An In atom (neighbours O at 2.06, 2.11, 2.17 and 2.24 Å; H at 1.88 Å; nearest metal Ga at 3.22 Å; 1.88 Å from the defect) at an O vacancy holding two H (charge 0; as two H on metals; the missing O was bonded to 4 In; nearest metals In at 2.2 Å, In at 2.2 Å, In at 2.3 Å, In at 2.4 Å and Ga at 3.7 Å) in amorphous oxide of In and Ga in the atomic ratio 2:1 was studied in HSE06 ΔSCF on r2SCAN geometries (remark: not checked against measurements; a learned potential made the glass), where its ΔE_B(In 3d) with respect to the pristine-film In average equals -0.17 eV.
Within LAK ΔSCF on r2SCAN geometries, an In atom (neighbours O at 2.07, 2.11, 2.12, 2.12 and 2.17 Å; nearest metal In at 3.17 Å; 1.98 Å from the defect) at an O vacancy (charge +2; the missing O was bonded to 4 In; nearest metals In at 2.0 Å, In at 2.5 Å, In at 2.9 Å, In at 3.0 Å and Zn at 3.2 Å) in amorphous oxide of In and Zn in the atomic ratio 5:1 (remark: not checked against measurements; a learned potential made the glass; includes a lasting rearrangement of the glass; without the cell's charged background, about 0.2 eV higher per unit of positive charge) is found to have a ΔE_B(In 3d) with respect to the pristine-film In average of 0.06 eV.
An In atom (neighbours O at 2.03, 2.07, 2.15, 2.21 and 2.33 Å; nearest metal In at 3.10 Å; 2.47 Å from the defect) at an O vacancy (charge +2; the missing O was bonded to 3 In; nearest metals In at 1.9 Å, In at 2.2 Å, In at 2.5 Å, In at 3.0 Å and In at 3.2 Å) in amorphous oxide of In and Zn in the atomic ratio 2:1 was studied in r2SCAN ΔSCF (remark: not checked against measurements; a learned potential made the glass; without the cell's charged background, about 0.2 eV higher per unit of positive charge), where its ΔE_B(In 3d) with respect to the pristine-film In average equals 0.26 eV.
Within LAK ΔSCF on r2SCAN geometries, an In atom (neighbours O at 2.08, 2.10, 2.17, 2.19 and 2.23 Å; nearest metal Zn at 3.15 Å; 2.33 Å from the defect) at an O vacancy (charge +2; the missing O was bonded to 2 In and 1 Zn; nearest metals Zn at 1.9 Å, In at 2.2 Å, In at 2.3 Å, In at 3.2 Å and In at 3.5 Å) in a-InGaZnO (In:Ga:Zn = 10:1:1) (remark: not checked against measurements; a learned potential made the glass; without the cell's charged background, about 0.2 eV higher per unit of positive charge) is found to have a ΔE_B(In 3d) with respect to the pristine-film In average of 0.43 eV.
An In atom (neighbours O at 2.06, 2.08, 2.08, 2.17 and 2.18 Å; nearest metal In at 3.27 Å; 2.61 Å from the defect) at interstitial H (charge +1; as a hydroxyl; nearest metals In at 2.5 Å, In at 2.6 Å, In at 2.7 Å, Ga at 2.8 Å and Ga at 2.8 Å) in amorphous oxide of In and Ga in the atomic ratio 1:1 was studied in r2SCAN ΔSCF (remark: not checked against measurements; a learned potential made the glass; includes a lasting rearrangement of the glass; without the cell's charged background, about 0.2 eV higher per unit of positive charge), where its ΔE_B(In 3d) with respect to the pristine-film In average equals 0.32 eV.
Within HSE06 ΔSCF on r2SCAN geometries, an In atom (neighbours O at 2.15, 2.18, 2.20, 2.23 and 2.27 Å; H at 1.96 Å; nearest metal Zn at 3.01 Å; 1.96 Å from the defect) at an O vacancy holding one H (charge +1; as H on metal; the missing O was bonded to 3 In; nearest metals In at 2.1 Å, In at 2.3 Å, In at 2.5 Å, Zn at 3.4 Å and In at 3.5 Å) in a-InGaZnO (In:Ga:Zn = 5:1:6) (remark: not checked against measurements; a learned potential made the glass; without the cell's charged background, about 0.2 eV higher per unit of positive charge) is found to have a ΔE_B(In 3d) with respect to the pristine-film In average of 0.25 eV.
An In atom (with a share of the trapped electrons; neighbours O at 2.13, 2.19, 2.21, 2.28 and 2.41 Å; nearest metal Ga at 2.63 Å; 1.92 Å from the defect) at an O vacancy (charge 0; the missing O was bonded to 1 In and 2 Ga; nearest metals Ga at 1.5 Å, In at 1.9 Å, Ga at 2.2 Å, Ga at 3.4 Å and Ga at 3.5 Å) in a-InGaZnO (In:Ga:Zn = 3:2:1) was studied in r2SCAN ΔSCF (remark: not checked against measurements; a learned potential made the glass), where its ΔE_B(In 3d) with respect to the pristine-film In average equals -0.58 eV.
An In atom (neighbours O at 2.19, 2.21, 2.21, 2.22 and 2.23 Å; H at 1.78 Å; nearest metal In at 3.11 Å; 1.78 Å from the defect) at an O vacancy with one H 3.6 Å away (charge -1; as H on metal; the missing O was bonded to 3 In and 1 Ga; the metals nearest to the vacant site are Ga at 1.3 Å, In at 1.7 Å, In at 2.6 Å, In at 2.6 Å and In at 3.7 Å) in amorphous In-Ga oxide (In:Ga = 3:1) was studied in r2SCAN ΔSCF (remark: not checked against measurements; a learned potential made the glass; metals trap two of the electrons, and in HSE06 such forms are almost never as stable as charge +1; without the cell's charged background, about 0.2 eV higher per unit of positive charge), where its ΔE_B(In 3d) with respect to the pristine-film In average equals -0.03 eV.